formula, case, functional, remark, smallest W-Si spacing around the W solute [Å], smallest W-Co spacing around the W solute [Å], net Bader charge of the W solute [e], Voronoi cell volume of the W solute [Å^3]
W substituting for Co at the coincidence interface of Si-terminated CoSi2(111) with β-Si3N4(0001), "most stable site, one solute atom per 0.49 nm², matched at 4:1 surface cells, rotated by 0°, Si3N4 strained by -1.2% and -1.2%", DFT (r2SCAN), "an idealized interface, with no sites tried inside the Si3N4", 2.46, 3.27, -0.01, 15.6